Calculated properties

[r²SCAN on PBEsol geometries] TiSi2 (space group Fddd), randomly placed S atoms on Si sites, 2.9 per 100 lattice sites, or 4% of the Si sites: g(E_F), electronic density of states per atom at the Fermi level = 0.29 states/(eV atom)
[RPBE on rescaled r²SCAN geometries] TaAs (space group I41md), free-standing 2.34 nm thick (001) film, 16 atomic layers, unlike faces with the top one Ta-terminated (remark: a lower magnetic state may have been missed; the relaxation wasn't fully converged): g(E_F), electronic density of states per atom at the Fermi level = 0.326 states/(eV atom)
[r²SCAN on PBEsol geometries] tungsten (space group Im-3m, #229), I randomly substituted for W, 3.0 for every 100 atomic sites of the perfect crystal: g(E_F), electronic density of states per atom at the Fermi level = 0.43 states/(eV atom)
[PBEsol] nickel monosilicide (space group Pnma, #62), Sn randomly substituted for Si, 24% of Si sites, equivalent to 12.0 per 100 total lattice sites: g(E_F), electronic density of states per atom at the Fermi level = 0.30 states/(eV atom)
[r²SCAN on PBEsol geometries] Ru36W24N40 (amorphous), quenched from the melt (remark: a learned potential made the glass): total DOS per atom at the Fermi energy = 0.49 states/(eV atom)
[PBEsol] Ni3Al (space group Pm-3m), randomly placed Ni vacancies, 5.8 per 100 lattice sites, or 8% of the Ni sites, begun with parallel moments (remark: any ferromagnetism of this host is weak, and may not be real): g(E_F), electronic density of states per atom at the Fermi level = 1.0 states/(eV atom)
[RPBE on rescaled r²SCAN geometries] Al2Sc (space group Fd-3m, #227), free-standing (111) slab, 1.09 nm thick,, 9 atomic planes, both surfaces ending in Al 1.64 Å above the adjacent Sc plane as cut: g(E_F), electronic density of states per atom at the Fermi level = 0.598 states/(eV atom)
[r²SCAN on PBEsol geometries] Mo60Si15O25 (amorphous), quenched from the melt (remark: a learned potential made the glass): total DOS per atom at the Fermi energy = 0.48 states/(eV atom)